Computed values

We ran harmonic transition-state theory on RPBE//rev-vdW-DF2 on the reaction Mo((CH3)3CNH2)((CH3)3CN)(NH2)* → Mo((CH3)3CN)(NH2)* + (CH3)3CNH2* on Mo/N-terminated β-Mo2N(001) (remark: the program warned about an electronic state; the saddle is mainly another motion than the bond's breaking) and found that its log10 of the backward rate constant in s⁻¹ (300 °C, per site at unit coverages) is 6.4.

We ran transition-state theory on CCSD(T)//PBE0-D3(BJ) on the gas-phase reaction SiH2I2 + H2O → SiH2I(OH) + HI (remark: not checked against measurements; the barrier from the reactants' complex may be much higher) and found that its log10 of the rate per molecule in s⁻¹ under 100 Pa of the co-reactant (200 °C) is -3.3, its log10 of the rate per molecule in s⁻¹ under 100 Pa of the co-reactant (300 °C) is -2.3 and its log10 of the rate per molecule in s⁻¹ under 100 Pa of the co-reactant (400 °C) is -1.6.

We ran r²SCAN on a Zn atom (bonded to 3 O; 2.95 Å from the defect) at interstitial H (charge -1; as a hydroxyl; nearest metals Ga at 2.4 Å, Zn at 2.4 Å, Ga at 2.6 Å, In at 2.8 Å and Zn at 2.9 Å) in amorphous 2:2:1 indium-gallium-zinc oxide (remark: not checked against measurements; a learned potential made the glass; it may ionize in a larger cell; metals trap two of the electrons, and in HSE06 such forms are almost never as stable as charge +1; without the cell's charged background, about 0.2 eV higher per unit of positive charge; with the core hole its sign may differ) and found that its initial-state Zn 1s binding-energy shift (relative to its element's mean in the defect-free film) is 0.32 eV and its initial-state Zn 1s binding-energy shift (relative to the same atom without the defect) is 0.21 eV.

We ran GGA-PBEsol on the band of the bend of SiH bonded to three Si (4 modes per cell) at the reacting site before the step SiH3* → SiH* + H2(g) (at two bonded surface atoms (Si-SiH3 and Si-H)) on otherwise H-covered Si(110) (1.3 nm² cell) (remark: not checked against measurements) and found that its infrared intensity (per cell, field normal to the surface) is 1.4 km/mol.